PBEsol (partly with r²SCAN force constants) + T-matrix and Boltzmann transport run on 4H-SiC, point defect Ge_Si, 4H, Si h-site, charge state 0, defect density 1e20 cm-3, 300 K, BTE-RTA (remark: the same calculation in r2SCAN missed its lab check) finished: phonon frequency (below which 50% of the heat is carried) = 3.1 THz, phonon mean free path (below which 50% of the heat is carried) = 970 nm
r²SCAN + T-matrix and Boltzmann transport run on zinc-blende GaAs, point defect P_As, uncharged defects at 1E20/cm3, 300 K, relaxation-time approx. (remark: this method missed its lab check) finished: phonon frequency (below which 50% of the heat is carried) = 1.7 THz, phonon mean free path (below which 50% of the heat is carried) = 210 nm
PBEsol (partly with r²SCAN force constants) + T-matrix and Boltzmann transport run on GaInZnO4 [R3m], point defect W_Ga, ordered structure, +3 charge state, defect concentration 1×10²⁰ cm⁻³, 300 K, RTA, electron-phonon scattering neglected (remark: the same calculation in r2SCAN missed its lab check on dopants that give free carriers; the defect's scattering is probably a little low; the real, disordered material conducts heat much less well) finished: phonon frequency (below which 50% of the heat is carried) = 1.3 THz, phonon mean free path (below which 50% of the heat is carried) = 240 nm
PBEsol (partly with r²SCAN force constants) + T-matrix and Boltzmann transport run on c-BP, P vacancy, charge state +1, free-carrier scattering neglected, defect concentration 1 × 10²⁰ cm⁻³, T = 300 K, RTA (remark: the same calculation in r2SCAN missed its lab check on dopants that give free carriers; from a small supercell, whose images affect the defect strongly; a lower structure may have been missed; this charge state may not be the stable one) finished: phonon frequency (below which 50% of the heat is carried) = 2.7 THz, phonon mean free path (below which 50% of the heat is carried) = 790 nm
HSE06 (partly with r²SCAN force constants) + T-matrix and Boltzmann transport run on bixbyite In2O3, point defect Zn_In, indium site of C2 point symmetry, charge q = -1, scattering from mobile carriers omitted, [defect] = 1 × 10²⁶ m⁻³, temperature 300 K, relaxation-time approx. (remark: the same calculation in r2SCAN missed its lab check on dopants that give free carriers; the defect's scattering is probably a little low) finished: phonon frequency (below which 50% of the heat is carried) = 1.5 THz, phonon mean free path (below which 50% of the heat is carried) = 130 nm
HSE06 (partly with r²SCAN force constants) + T-matrix and Boltzmann transport run on wurtzite AlN, point defect O_i, q = +1, S = 1/2, n_def = 1 × 10²⁰ cm⁻³, T = 300 K, RTA solution, no scattering by free electrons or holes (remark: the same calculation in r2SCAN missed its lab check on dopants that give free carriers; the defect's scattering is probably a little low; leaves out scattering by the defect's spin or reorientation) finished: phonon frequency (below which 50% of the heat is carried) = 3.4 THz, phonon mean free path (below which 50% of the heat is carried) = 590 nm
HSE06 (partly with r²SCAN force constants) + T-matrix and Boltzmann transport run on wurtzite GaN [P63mc], Zn on Ga's site, charge -1, no free-carrier scattering, 1e20 defects/cm³, 300 K, relaxation-time approximation (remark: the same calculation in r2SCAN missed its lab check on dopants that give free carriers; the defect's scattering is probably a little low) finished: phonon frequency (below which 50% of the heat is carried) = 2.7 THz, phonon mean free path (below which 50% of the heat is carried) = 630 nm
PBEsol (partly with r²SCAN force constants) + T-matrix and Boltzmann transport run on beta-Si3N4 [P6_3/m], point defect As_N, As_N at Wyckoff position 6h, q = 0, relaxed off-center, defect concentration 1 × 10²⁰ cm⁻³, T = 300 K, within the RTA (remark: the same calculation in r2SCAN missed its lab check; may not be converged in the phonon mesh; this method makes the pure crystal's conductivity far too high) finished: phonon frequency (below which 50% of the heat is carried) = 3.6 THz, phonon mean free path (below which 50% of the heat is carried) = 65 nm